Calculated properties

We ran PET-OMat-S+D3(BJ) (machine-learned potential) on Mo2Se3Te in P3m1 (ordered P3m1 structure with 6% unlike-atom pairs) and found that its volume is 20.8 Å³/atom.

When ZrMoN2 in P-3m1 is calculated with PET-OMAD-S (machine-learned potential), the volume is 10.8 Å³/atom.